Computed values

orthorhombic MgTiAu4 (Cmmm); SevenNet-0 (machine-learned potential) (remark: without LO-TO splitting); highest optical phonon frequency at Γ 227 cm^-1
AgCdAsS4 (I-4); PET-OMat-S+D3(BJ) (machine-learned potential); elastic stiffness coefficient c44 14.21 GPa; isotropic Poisson ratio (VRH) 0.360; longitudinal sound velocity vl (polycrystalline) 3.103 km s⁻¹; aggregate shear-wave velocity VS 1.453 km s⁻¹; ΘD (elastic) 167.8 K